- bare amorphous Al2O3, top Al atom (originally bonded to 3 O) carrying 3 OCH3 (the surface has 3 H on its O atoms), 1.11 nm² cell: r²SCAN+rVV10 (remark: one patch of a glass that a learned potential made) net Bader charge on the Al atom 2.59 e, total Bader charge of the ligands -2.59 e, outward displacement Δz of the aluminum atom 0.91 Å, minimum bond length of the Al atom to the surface 1.86 Å, number of bonds anchoring the aluminum atom to the surface that remain 2
- AlF3 in the amorphous phase, top Al atom (originally bonded to 5 F) carrying 3 H (the surface has 3 F fewer), 1.39 nm² cell: r²SCAN+rVV10 (remark: a state may be metastable; one site of one small amorphous model) net Bader charge on the Al atom 2.47 e, total Bader charge of the ligands -2.29 e, outward displacement Δz of the aluminum atom -0.08 Å, minimum bond length of the Al atom to the surface 1.84 Å, number of bonds anchoring the aluminum atom to the surface that remain 2